Computed values

Cr3FeNa4O8 (space group C2, #5) by r2SCAN meta-GGA -> calculated band gap on the k-point mesh, which may exceed the true gap (0 if below 0.1 eV) 1.42 eV
Co5F12Mg (space group Cmmm, #65) by PBE+U -> calculated band gap on the k-point mesh, which may exceed the true gap (0 if below 0.1 eV) 3.40 eV
KMnPO4 (space group P-1) by PBE+U -> calculated band gap on the k-point mesh, which may exceed the true gap (0 if below 0.1 eV) 3.32 eV
Cd2O6ScV (space group Cmc2_1, #36) by PBE+U -> calculated band gap on the k-point mesh, which may exceed the true gap (0 if below 0.1 eV) 2.16 eV
MgFeGeO4 (space group Pnma) by PBE+U -> calculated band gap on the k-point mesh, which may exceed the true gap (0 if below 0.1 eV) 1.99 eV
BaGe2Mn2O7 (space group Cmcm, #63) by r2SCAN meta-GGA -> calculated band gap on the k-point mesh, which may exceed the true gap (0 if below 0.1 eV) 1.97 eV
Eu4PrB3O10 (space group Cm) by PBE+U (remark: 4f levels left out) -> calculated band gap on the k-point mesh, which may exceed the true gap (0 if below 0.1 eV) 1.46 eV
AlDyNi5 (space group Pnma, #62) by DFT (PBE) (remark: 4f levels left out) -> calculated band gap on the k-point mesh, which may exceed the true gap (0 if below 0.1 eV) 0.00 eV
BaCo2Ge2O8 (space group P1) by r2SCAN meta-GGA -> calculated band gap on the k-point mesh, which may exceed the true gap (0 if below 0.1 eV) 0.74 eV
Ir2MnO12Sr7 (space group R32, #155) by r2SCAN meta-GGA -> calculated band gap on the k-point mesh, which may exceed the true gap (0 if below 0.1 eV) 0.00 eV
AgF6MnNa (space group P4_2nm, #102) by r2SCAN meta-GGA -> calculated band gap on the k-point mesh, which may exceed the true gap (0 if below 0.1 eV) 1.20 eV
Ba2NiO6Sb (space group Fm-3m, #225) by r2SCAN meta-GGA -> calculated band gap on the k-point mesh, which may exceed the true gap (0 if below 0.1 eV) 0.00 eV
Ca2MnP2 (space group Cm, #8) by DFT (PBE) -> calculated band gap on the k-point mesh, which may exceed the true gap (0 if below 0.1 eV) 0.29 eV
Cr4Ho7Sn13 (space group Pm, #6) by DFT (PBE) (remark: 4f levels left out) -> calculated band gap on the k-point mesh, which may exceed the true gap (0 if below 0.1 eV) 0.00 eV
I6O18Tl2V (space group P-1, #2) by r2SCAN meta-GGA -> calculated band gap on the k-point mesh, which may exceed the true gap (0 if below 0.1 eV) 0.81 eV
BeCo2O4 (space group Fd-3m) by r2SCAN meta-GGA -> calculated band gap on the k-point mesh, which may exceed the true gap (0 if below 0.1 eV) 1.82 eV
Eu2Ag8As (space group Amm2) by PBE+U -> calculated band gap on the k-point mesh, which may exceed the true gap (0 if below 0.1 eV) 0.00 eV
CoF7Li2Mn (space group C2/m, #12) by PBE+U -> calculated band gap on the k-point mesh, which may exceed the true gap (0 if below 0.1 eV) 1.10 eV
Fe3Na4O8V (space group C2/m, #12) by PBE+U -> calculated band gap on the k-point mesh, which may exceed the true gap (0 if below 0.1 eV) 1.33 eV
BaMnO4Sc (space group Pnma, #62) by r2SCAN meta-GGA -> calculated band gap on the k-point mesh, which may exceed the true gap (0 if below 0.1 eV) 1.37 eV
Mn3O5Si (space group C2/m, #12) by PBE+U -> calculated band gap on the k-point mesh, which may exceed the true gap (0 if below 0.1 eV) 1.56 eV
ZrCrTl (space group P63/mmc) by DFT (PBE) -> calculated band gap on the k-point mesh, which may exceed the true gap (0 if below 0.1 eV) 0.00 eV
Na4Cr5O12 (space group P-3) by r2SCAN meta-GGA -> calculated band gap on the k-point mesh, which may exceed the true gap (0 if below 0.1 eV) 0.00 eV
Co3La8Rh2 (space group Pm-3m, #221) by DFT (PBE) -> calculated band gap on the k-point mesh, which may exceed the true gap (0 if below 0.1 eV) 0.00 eV
Cu2Fe4Nd2P5 (space group I4/mmm, #139) by DFT (PBE) (remark: 4f levels left out) -> calculated band gap on the k-point mesh, which may exceed the true gap (0 if below 0.1 eV) 0.00 eV
FeMn6O8 (space group C2/m, #12) by PBE+U -> calculated band gap on the k-point mesh, which may exceed the true gap (0 if below 0.1 eV) 0.00 eV
B2EuS4 (space group P2_1/c, #14) by PBE+U -> calculated band gap on the k-point mesh, which may exceed the true gap (0 if below 0.1 eV) 2.48 eV
Mn16Rh7V6 (space group Fm-3m, #225) by DFT (PBE) -> calculated band gap on the k-point mesh, which may exceed the true gap (0 if below 0.1 eV) 0.00 eV
BaNb5O16V (space group Amm2, #38) by r2SCAN meta-GGA -> calculated band gap on the k-point mesh, which may exceed the true gap (0 if below 0.1 eV) 0.89 eV
EuCo9In2 (space group P4/mbm) by PBE+U -> calculated band gap on the k-point mesh, which may exceed the true gap (0 if below 0.1 eV) 0.00 eV
FeNaO4Ti (space group Pnma, #62) by PBE+U -> calculated band gap on the k-point mesh, which may exceed the true gap (0 if below 0.1 eV) 2.39 eV
Sr2CoCr2O6 (space group I4/mmm) by PBE+U -> calculated band gap on the k-point mesh, which may exceed the true gap (0 if below 0.1 eV) 0.00 eV